According to phonons alone in r2SCAN, at 300 K, Ga3CuSc3 (space group C2/m, no. 12) has a r2SCAN electron mean free path at 300 K of 4.1 nm. At the r2SCAN level, a (011)-oriented double perovskite RuLa2LiO6 surface shows an ionization energy of 4.43 eV. According to r2SCAN+rVV10, a (013)-oriented In4Mg7La3 surface (space group Immm, no. 71) has an E_vac − EF of 3.12 eV. According to HSE06 with independent particles, CoMgF6 (space group R-3, no. 148) has an Abbe number νd calculated with HSE06 bands of 6.7, an electronic dielectric constant ε∞ (HSE06, IPA) of 2.72 and a HSE06 absorption coefficient at 193 nm of 5.53 per μm. At the HSE06 with spin-orbit coupling level, VLiK2O4 (space group C2/m, no. 12) shows a difference between the direct and fundamental band gaps (HSE06+SOC) of 0.05 eV and a spin–orbit lowering of the HSE06 gap Eg of 0.00 eV. At the r2SCAN level, Pt5Ge (space group C2/m, no. 12) shows a density of 18.85 g/cm³, an E_compound − E_competing phases of 81 meV per atom, an atomisation energy per atom of 5.51 eV atom⁻¹ and a density of states at the Fermi level of 0.70 per eV per atom. At the r2SCAN+rVV10 level, SnAl2CaAs4 (space group I-42m, no. 121) shows a largest principal value of the r2SCAN BTE lattice thermal conductivity tensor at 300 K of 4.02 W/m-K. According to PBEsol, Ir3ThB2 (space group P6/mmm, no. 191) has an E_f of -0.71 eV atom⁻¹.